{"compound": "MoInZn2O5", "space_group": "R3m", "method": "r2SCAN+U", "remark": "the magnetic order is undecided", "maximum atomic magnetic moment μ_max [Bohr magnetons]": 1.88, "magnetic polarization J [T]": 0.31, "energy of the lowest non-ferromagnetic order relative to the ferromagnetic state [meV per magnetic atom]": 0.0}
{"compound": "AlRh2Mn2", "space_group": "I4/mmm", "method": "DFT-r2SCAN", "maximum atomic magnetic moment μ_max [Bohr magnetons]": 3.81, "magnetic polarization J [T]": 0.00, "abs((N_↑ − N_↓)/(N_↑ + N_↓)) at EF [%]": 0.00, "energy of the lowest non-ferromagnetic order relative to the ferromagnetic state [meV per magnetic atom]": -267.4}
{"compound": "Sn2Fe4TaHf", "space_group": "P4/mmm", "method": "DFT-r2SCAN", "maximum atomic magnetic moment μ_max [Bohr magnetons]": 2.01, "magnetic polarization J [T]": 0.00, "abs((N_↑ − N_↓)/(N_↑ + N_↓)) at EF [%]": 0.00, "energy of the lowest non-ferromagnetic order relative to the ferromagnetic state [meV per magnetic atom]": -149}
{"compound": "MnLaF6", "space_group": "C2/c", "method": "r2SCAN+U", "maximum atomic magnetic moment μ_max [Bohr magnetons]": 3.27, "magnetic polarization J [T]": 0.00, "energy of the lowest non-ferromagnetic order relative to the ferromagnetic state [meV per magnetic atom]": -0.7}
{"compound": "Li7CdMn6S7Br7", "space_group": "R3", "method": "r2SCAN+U+rVV10", "maximum atomic magnetic moment μ_max [Bohr magnetons]": 4.30, "magnetic polarization J [T]": 0.00, "energy of the lowest non-ferromagnetic order relative to the ferromagnetic state [meV per magnetic atom]": -60}
{"compound": "RuMnNiO4", "space_group": "Imma", "method": "r2SCAN+U", "maximum atomic magnetic moment μ_max [Bohr magnetons]": 3.99, "magnetic polarization J [T]": 0.74, "energy of the lowest non-ferromagnetic order relative to the ferromagnetic state [meV per magnetic atom]": -109}
{"compound": "ScOsO4", "space_group": "I41md", "method": "DFT-HSE06", "maximum atomic magnetic moment μ_max [Bohr magnetons]": 1.28, "magnetic polarization J [T]": 0.00, "energy of the lowest non-ferromagnetic order relative to the ferromagnetic state [meV per magnetic atom]": -142}
{"compound": "AuPdV", "space_group": "Imm2", "method": "DFT-r2SCAN", "maximum atomic magnetic moment μ_max [Bohr magnetons]": 1.94, "magnetic polarization J [T]": 0.00, "abs((N_↑ − N_↓)/(N_↑ + N_↓)) at EF [%]": 0.00, "energy of the lowest non-ferromagnetic order relative to the ferromagnetic state [meV per magnetic atom]": -167.6}
{"compound": "BaGdO", "space_group": "P4/nmm", "method": "DFT-r2SCAN", "maximum atomic magnetic moment μ_max [Bohr magnetons]": 6.93, "magnetic polarization J [T]": 0.00, "abs((N_↑ − N_↓)/(N_↑ + N_↓)) at EF [%]": 0.00, "energy of the lowest non-ferromagnetic order relative to the ferromagnetic state [meV per magnetic atom]": -16}
{"compound": "Ir2FeMn3", "space_group": "Amm2", "method": "DFT-r2SCAN", "maximum atomic magnetic moment μ_max [Bohr magnetons]": 3.61, "magnetic polarization J [T]": 0.06, "abs((N_↑ − N_↓)/(N_↑ + N_↓)) at EF [%]": 37, "energy of the lowest non-ferromagnetic order relative to the ferromagnetic state [meV per magnetic atom]": -165}
{"compound": "Fe9O14", "space_group": "P-1", "method": "r2SCAN+U", "maximum atomic magnetic moment μ_max [Bohr magnetons]": 3.88, "magnetic polarization J [T]": 0.20, "energy of the lowest non-ferromagnetic order relative to the ferromagnetic state [meV per magnetic atom]": -212}
{"compound": "Ag2Pd2Ni", "space_group": "R-3m", "method": "DFT-r2SCAN", "maximum atomic magnetic moment μ_max [Bohr magnetons]": 1.12, "magnetic polarization J [T]": 0.00, "abs((N_↑ − N_↓)/(N_↑ + N_↓)) at EF [%]": 0.00, "energy of the lowest non-ferromagnetic order relative to the ferromagnetic state [meV per magnetic atom]": -7}
{"compound": "Ru2TiO7", "space_group": "C2/c", "method": "r2SCAN+rVV10", "maximum atomic magnetic moment μ_max [Bohr magnetons]": 1.02, "magnetic polarization J [T]": 0.00, "energy of the lowest non-ferromagnetic order relative to the ferromagnetic state [meV per magnetic atom]": -153}
{"compound": "SnCrF7", "space_group": "P2_1", "method": "r2SCAN+U+rVV10", "maximum atomic magnetic moment μ_max [Bohr magnetons]": 2.38, "magnetic polarization J [T]": 0.00, "energy of the lowest non-ferromagnetic order relative to the ferromagnetic state [meV per magnetic atom]": -4}
{"compound": "FeMnB", "space_group": "C2/m", "method": "DFT-r2SCAN", "maximum atomic magnetic moment μ_max [Bohr magnetons]": 2.55, "magnetic polarization J [T]": 0.00, "abs((N_↑ − N_↓)/(N_↑ + N_↓)) at EF [%]": 0.00, "energy of the lowest non-ferromagnetic order relative to the ferromagnetic state [meV per magnetic atom]": -5}
{"compound": "InCu5O4", "space_group": "P-1", "method": "DFT-r2SCAN", "remark": "the magnetic order is undecided", "maximum atomic magnetic moment μ_max [Bohr magnetons]": 0.06, "magnetic polarization J [T]": 0.00, "abs((N_↑ − N_↓)/(N_↑ + N_↓)) at EF [%]": 52}